First-principles data

Compound & Space group & System & Functional & Result & measured \\
\hline
CsPt$_4$HgAs & Cmmm & - & r²SCAN & volume 23 Å³ per atom & - \\
BONH$_2$ & Cc & - & r²SCAN & net magnetic moment 0.0 μB per atom & - \\
GaAlO$_3$ & Pna2$_1$ & - & r²SCAN & net magnetic moment 0.0 μB per atom & - \\
Rb$_2$CoO$_4$ & Pnma & - & r2SCAN+U & volume 18 Å³ per atom & - \\
NaGe$_3$P$_3$ & Pmc2$_1$ & temperature: 300 & r2SCAN+rVV10 & lattice thermal conductivity in its best direction at 300 K by the Boltzmann equation in r2SCAN 9.09 W/(m K); mean lattice thermal conductivity with one isotope of each element at 300 K by the Boltzmann equation in r2SCAN 4.04 W/(m K); share of the heat-carrying phonons' scattering that is by four-phonon collisions at 300 K by the Boltzmann equation in r2SCAN 11.6 %; free path beyond which half of the heat is carried at 300 K by the Boltzmann equation in r2SCAN 27.6 nm; lattice thermal conductivity along a at 300 K by the Boltzmann equation in r2SCAN 9.09 W/(m K); lattice thermal conductivity along b at 300 K by the Boltzmann equation in r2SCAN 0.81 W/(m K) & - \\
Po$_5$Te$_4$I & R$\bar{3}$m & - & r2SCAN+rVV10 & density 7.91 g/cm³; cohesive energy 2.37 eV/atom; states at Fermi level 0.719 per eV per atom & - \\
K3InP2 & Ibam & (110) surface & r²SCAN & surface energy 0.3 J/m² & - \\
Y15Bi4Mg5AsSe15 & Pmm2 & - & r2SCAN+rVV10 & volume 25 Å³ per atom & - \\
Na$_2$In$_3$ZrTe$_6$ & R$\bar{3}$m & - & r2SCAN+rVV10 & bulk modulus 40 GPa & - \\
beta-Na$_2$S$_2$ & - & - & DD-r2SCANH & calculated band gap 3.4 eV & - \\
CaHf$_3$S$_6$ & C2/m & - & GGA-PBEsol & formation energy -1.8 eV per atom & - \\
MgBeO$_2$ & I$\bar{4}$2d & - & r2SCAN+rVV10 & volume 9 Å³ per atom & - \\
MnIr$_2$Se$_4$ & Fd$\bar{3}$m & - & r²SCAN & density 8.50 g/cm³; energy above competing phases 24 meV/atom; cohesive energy 4.45 eV/atom & - \\
Cu$_3$TiTa$_3$O$_{11}$ & Cc & - & r2SCAN+U & volume 12 Å³ per atom & - \\
TlScSe$_2$ & R$\bar{3}$m & - & HSE & complexity factor of the holes in HSE06 1.3; hole mass in HSE06, in the lightest direction 0.12 mₑ; hole mass in HSE06, in the heaviest direction 0.45 mₑ; least vertical distance from the holes' band to the next, near its edge, in HSE06 0.99 eV; assured complexity factor of the holes in HSE06 1.3; assured density-of-states mass of the holes in HSE06 0.28 mₑ & - \\
TiWO4 & Cmcm & (021) surface & r2SCAN+rVV10 & surface energy 1.6 J/m² & - \\
SrN4 & Pnma & - & r²SCAN & volume 14 Å³ per atom & - \\
MnCs3H5 & I4/mcm, #140 & - & HSE06 with independent particles, at long wavelengths & long-wave birefringence by independent particles on HSE06's bands 0.010; long-wave refractive index by independent particles on HSE06's bands 1.72 & - \\
MgCo$_2$ & P6$_3$/mmc & - & r²SCAN & net magnetic moment 1.1 μB per atom & - \\
Zn$_4$Sn$_3$O$_{10}$ & Pmn2$_1$ & - & r²SCAN & net magnetic moment 0.0 μB per atom & - \\
Sc$_3$Ga$_5$ & Pnma & - & r²SCAN & net magnetic moment 0.0 μB per atom & - \\
Mn$_2$Fe$_3$Ni$_3$ & P$\bar{4}$m2 & - & r²SCAN & bulk modulus 164 GPa & - \\
NbS$_3$ & P2$_1$/m & - & vdW-DF-cx & density 4.43 g/cm³; states at Fermi level 0.281 per eV per atom & NbS3 (distorted ZrSe3 type, P-1): density 4.143 g/cm³ \\
HfTiO4 & Pbcn & - & r²SCAN & calculated band gap 2.8 eV & HfTiO4 (orthorhombic, Pbcn): optical gap 3.42 eV (nanostructure, nanocrystalline sputtered film, allowed indirect transition, optical transmission) \\